{"formula": "Mn3Ge", "sg": "P63/mmc", "case": "+0.8% uniaxial strain along [1-100]", "xc": "EV93", "net magnetization [Bohr magnetons per atom]": 1.22, "lab value": "unstrained Mn3Ge (D0_22, I4/mmm): saturation moment per atom 0.23 μB (298 K, composition Mn3.4Ge)"}